Computed values

Calculations on Ca2(C2)(CN2) (space group C2/m) with GGA-PBEsol yield a formation energy of -0.5 eV/atom.
With r²SCAN, we obtain for tetragonal Fe5GaGe2 (space group I4/mmm, no. 139) a formation energy of 0.0 eV/atom.